Simulation summary

| Compound | Symmetry | System | measured | Method | Remark | Surface energy σ [J/m^2] |
|---|---|---|---|---|---|---|
| strontium magnesium nitride (SrMg2N2) | #164 | (11-20) slab, film thickness 7.3 Å | - | DFT-r2SCAN | doubtful: it includes the strain energy of another functional's geometry | 1.4 |
| (001) intermetallic CaBi2 surface | #63 | film thickness 4.5 Å | - | DFT (LDA) | doubtful: it includes the strain energy of another functional's geometry | 0.6 |
| wurtzite MgO | P63mc | (10-10) surface, 11.4 Å film | MgO (phase not stated): surface energy = 1.2 J/m² (single crystal, effective cleavage initiation energy, approximate mean, precracked and tested at 77 K, double-cantilever beam cleavage) | SevenNet-l3i5 (machine-learned potential) | - | 1.2 |
| tin arsenide (Sn4As3) | #166 | (10-11) slab, film thickness 10.6 Å | - | PBE+D3(BJ) | - | 0.7 |
| (100) alpha-cristobalite SiO2 surface | - | film thickness 7.6 Å | SiO2 (phase not stated): mean surface energy = 0.287 J/m² (surface free energy in vacuo) | BLYP | doubtful: it includes the strain energy of another functional's geometry | 0.7 |
| (11-20) Al1 As2 Ga2 Sb1 surface | #156 | film thickness 4.2 Å | - | DFT-PBEsol | doubtful: it includes the strain energy of another functional's geometry | 0.5 |
| (11-20) C2 Hf1 Si1 surface | #186 | film thickness 8.3 Å | - | DFT-PBE | - | 1.2 |
| zirconium titanium silicide (ZrTiSi2) | #11 | (100) slab, film thickness 10.3 Å | - | DFT-r2SCAN | doubtful: it includes the strain energy of another functional's geometry | 1.9 |
| CsI3 | Pnma | (001) surface, 15.1 Å film | - | DFT-PBE | doubtful: it includes the strain energy of another functional's geometry | 0.1 |
| tantalum molybdenum nitride (TaMoN2) | #164 | (10-10) slab, film thickness 7.4 Å | - | DFT-r2SCAN | doubtful: it includes the strain energy of another functional's geometry | 2.2 |
| niobium tungsten chromium nitride (NbWCr2N2) | #99 | (110) slab, film thickness 8.5 Å | - | DFT (LDA) | doubtful: it includes the strain energy of another functional's geometry | 2.4 |
| yttrium scandium indium nitride (YSc3InN5) | #44 | (010) slab, film thickness 9.2 Å | - | DFT-r2SCAN | doubtful: it includes the strain energy of another functional's geometry | 1.1 |
| LiRuGa2 | Fm-3m | (110) surface, 8.6 Å film | - | PET-OMAD-S (machine-learned potential) | - | 1.1 |
| gallium phosphide (GaP) | - | (110) slab, film thickness 3.8 Å | surface energy = 1.9 J/m² (zinc-blende, (110) face) | PET-OMat-S (machine-learned potential) | - | 0.6 |
| (100) rutile GeO2 surface | #136 | film thickness 4.4 Å | - | LAK | doubtful: it includes the strain energy of another functional's geometry | 1.1 |
| (11-20) C1 N3 Ta2 W2 surface | #156 | film thickness 4.4 Å | - | PET-OMat-S (machine-learned potential) | - | 2.6 |
| cobalt iron silicide (Co2FeSi) | #225 | (110) slab, film thickness 7.9 Å | - | PET-OMat-S (machine-learned potential) | - | 1.9 |
| (110) B1 C2 N1 surface | #17 | film thickness 7.7 Å | - | DFT-PBEsol | - | 3.3 |
| mercury zinc oxide (HgZnO2) | #156 | (11-20) slab, film thickness 8.3 Å | - | DFT-PBEsol | - | 0.4 |
| (11-20) rhombohedral Al4C3 surface | - | film thickness 5.0 Å | - | DFT (LDA) | doubtful: it includes the strain energy of another functional's geometry | 2.3 |
| AlCu | C2/m | (100) surface, 17.3 Å film | - | PET-OMat-S (machine-learned potential) | - | 0.8 |
| (11-20) intermetallic HfLiGa surface | #187 | film thickness 11.0 Å | - | PET-OMAD-S (machine-learned potential) | - | 1.3 |
| indium gallium phosphide (In2Ga3P5) | #160 | (11-20) slab, film thickness 7.9 Å | - | DFT (LDA) | doubtful: it includes the strain energy of another functional's geometry | 0.8 |
| (111) intermetallic Co3Cu surface | #221 | film thickness 8.2 Å | - | PW91 | doubtful: it includes the strain energy of another functional's geometry | 1.8 |
| (11-20) Al1 As1 Ga3 P3 surface | #160 | film thickness 9.7 Å | - | DFT-PBEsol | - | 0.8 |
| (100) Br1 Pb1 S2 Sb1 surface | #12 | film thickness 6.8 Å | - | DFT-PBEsol | - | 0.4 |
| (11-20) Al1 In1 P1 Sb1 surface | #156 | film thickness 6.4 Å | - | PBE+D3 | doubtful: it includes the strain energy of another functional's geometry | 0.5 |
| tungsten germanide (WGe2) | #139 | (110) slab, film thickness 14.0 Å | - | PET-MAD-S 1.6 (machine-learned potential) | - | 1.5 |
| (110) C2 Nb1 Si1 Ta2 surface | #107 | film thickness 8.7 Å | - | DFT-PBE | - | 1.7 |
| (11-20) intermetallic Ni3Cu3Al2 surface | #166 | film thickness 6.1 Å | - | MACE-MPA-0 (machine-learned potential) | - | 1.7 |
| (110) S1 Se1 Sn1 surface | #74 | film thickness 10.8 Å | - | DFT (LDA) | doubtful: it includes the strain energy of another functional's geometry | 0.4 |
| copper zinc sulfide (CuZnS4) | #14 | (001) slab, film thickness 11.9 Å | - | DFT-PBEsol | doubtful: it includes the strain energy of another functional's geometry | 0.5 |